Calculations on ordered Cs1.5K0.5TeO3 in P-1, no. 2 with r2SCAN+rVV10 yield a density of 4.70 g/cc, an energy above the convex hull of competing phases of 13 meV per atom and an atomization energy per atom of 3.77 eV atom⁻¹.

Calculations on Co4IrPd4 in I4/mmm, no. 139 with r2SCAN meta-GGA yield a density of 11.89 g/cc, an energy above the convex hull of competing phases of 34 meV per atom, an atomization energy per atom of 4.70 eV atom⁻¹ and a density of states at the Fermi energy of 0.83 per eV per atom.

With r2SCAN+rVV10, we obtain for MgN2Sr2 in P21/m, no. 11 a density of 3.96 g/cc, an energy above the convex hull of competing phases of 41 meV per atom and an atomization energy per atom of 3.85 eV atom⁻¹.

Calculations on TlLuCl6 in R-3 with r2SCAN meta-GGA yield a density of 4.63 g/cc and an atomization energy per atom of 3.45 eV atom⁻¹.

With r2SCAN meta-GGA, we obtain for TiO2 in C2/m a density of 3.48 g/cc, an energy above the convex hull of competing phases of 58 meV per atom and an atomization energy per atom of 6.72 eV atom⁻¹. Measurements on TiO2 (orthorhombic) find a density of 4170 kg/m³ (293 K). Measurements on TiO2 (phase not stated) find a cohesive energy of 1916 kJ/mol (atomization enthalpy from thermochemical formation enthalpies).

Calculations on CuMo2O6 in Amm2, no. 38 with r2SCAN+U yield a density of 5.09 g/cc, an energy above the convex hull of competing phases of 89 meV per atom and a density of states at the Fermi energy of 0.11 per eV per atom.

With r2SCAN meta-GGA, we obtain for ordered CaHf0.5Ti0.5O3 in R3, no. 146 a density of 5.51 g/cc, an energy above the convex hull of competing phases of 30 meV per atom and an atomization energy per atom of 6.75 eV atom⁻¹.

Calculations on LaZn2AlSi in Imm2 with r2SCAN+rVV10 yield a density of 5.72 g/cc, an energy above the convex hull of competing phases of 1 meV per atom, an atomization energy per atom of 3.74 eV atom⁻¹ and a density of states at the Fermi energy of 0.24 per eV per atom.